Calculated properties

formula, symmetry, functional, polycrystalline Poisson's ratio ν (Hill average), aggregate compressional wave velocity VP [km s⁻¹], vt (polycrystal) [km s⁻¹], Debye temperature from elastic constants [K]
AgCuAl2, Cm, GGA-PBEsol, 0.386, 4.825, 2.077, 284.9
ScPt7, Fm-3m, GGA-PBEsol, 0.357, 4.352, 2.052, 277.2
ScHfAl4, F-43m, HSE06, 0.168, 6.694, 4.229, 533.0
Sr3AlO, Pm-3m, r²SCAN, 0.301, 4.365, 2.329, 256.0